Simulation summary

polar orthorhombic HfO2 (space group 29) with cation-site Ag at 6.25% and compensating O vacancies on 4.69% of the O sublattice, fully relaxed, one Hf30Ag2O61 SQS, uniform switching through the tetragonal P4_2/nmc structure | LDA (remark: not checked against measurements; the tetragonal structure is no minimum here, so the path may pass by others) | switching barrier Eb 26.4 meV per formula unit | ΔE between final and initial polarization states, E_final − E_initial, with dopants kept on their original sites 12.4 meV per formula unit | half the switched polarization along c 42.0 μC cm⁻²
polar orthorhombic HfO2 (space group 29) with cation-site Gd at 12.5% and compensating O vacancies on 3.12% of the O sublattice, (111)-oriented film at +2% epitaxial strain, biaxial, one Hf28Gd4O62 special quasirandom structure, uniform switching through the Pbcm phase, oxygen ions passing through the cation planes | LDA (remark: not checked against measurements) | switching barrier Eb 186.5 meV per formula unit | ΔE between final and initial polarization states, E_final − E_initial, with dopants kept on their original sites 21.7 meV per formula unit | half the switched polarization along c 73.1 μC cm⁻²
titanium-doped HfO2 in the polar Pca2_1 phase, Ti on 6.25% of cation sites, (001)-oriented film at +1% epitaxial strain, biaxial, one Hf30Ti2O64 special quasirandom structure, uniform switching through the Pbcm phase, oxygen ions passing through the cation planes | PBEsol (remark: not checked against measurements) | switching barrier Eb 160.4 meV per formula unit | ΔE between final and initial polarization states, E_final − E_initial, with dopants kept on their original sites 0.1 meV per formula unit | half the switched polarization along c 70.6 μC cm⁻²
polar orthorhombic (Pca21) ZrO2 with Lu on 6.25% of the cation sites and compensating vacancies on 1.56% of the O sites, (111) film at +2% biaxial strain, one quasi-random Zr30Lu2O63 cell, uniform polarization reversal with oxygen crossing the cation planes, through Pbcm | r2SCAN+rVV10 (remark: not checked against measurements) | switching barrier Eb 153.0 meV per formula unit | ΔE between final and initial polarization states, E_final − E_initial, with dopants kept on their original sites -3.2 meV per formula unit | half the switched polarization along c 70.2 μC cm⁻² | out-of-plane spontaneous polarization 39.9 μC cm⁻²